compound, space group, case, functional, remark, result
BaSrTi2O6, P4/mmm, 1 + 1 superlattice, DFT (PBEsol), -, density 5.654 g/cm³; mean distance to the nearest neighbour 2.121 Å; lattice constant a 3.941 Å; lattice constant c 7.877 Å; mean distance from Ba to its 12 nearest neighbours 2.818 Å; mean distance from Sr to its 12 nearest neighbours 2.755 Å
SnS2 (stannic sulfide), -, nanosheet, PBE+D3(BJ), -, ionization energy 6.8 eV
TiAu intermetallic, P-6m2, "superlattice, 1/1 stacking", DFT-LDA, -, magnetic moment 0.2 μB per atom
AlBNP, P3m1, -, DFT (PBEsol), -, hole mass (harmonic mean over directions) 0.394 m_e
ScVSiGe, P21, "superlattice, 2/2 stacking", WC, -, volume 16 Å³ per atom
FeCoPt2Pd2Ni2, Pmmm, 2 + 2 superlattice, EAM (force field), -, volume 13 Å³ per atom
TaWSiGe, Pmm2, "superlattice, 1/1 stacking", PW91, -, formation energy 0.0 eV per atom
paraelectric LiNbO3, R-3c, -, DFT (PBE), doubtful, electron effective mass 0.60 electron masses